tetragonal AgLaOSe [P4/nmm], neutral silver-site vacancy, 32-atom cell, μ_i = μ_i(pure element)
functional: LDA
remark: doubtful: it includes the strain energy of another functional's geometry
E_f: 0.78 eV

orthorhombic calcium tin oxide CaSn2O3 [Pnma]
functional: rVV10
remark: without LO-TO splitting
highest optical phonon frequency at Γ: 599 cm^-1